First-principles data

Task: estimate the ωB97M-V/SMD//B3LYP-D4 with no outer waters result for [Ca(C2H7O7P2)(H2O)5]+ in water (distorted pentagonal bipyramidal, singlet, ligand bound by 2 phosphoryl O, protonated at alcohol O and phosphoryl O ×3; ligand, in any protonation state: 1-hydroxyethane-1,1-diphosphonate).
Answer: IAO partial charge of Ca 1.76 e, IAO group charge of 1-hydroxyethane-1,1-bisphosphonate -0.85 e, ⟨q_IAO⟩ of the H₂O ligands 0.02 e and most positive H atomic charge (IAO) 0.449 e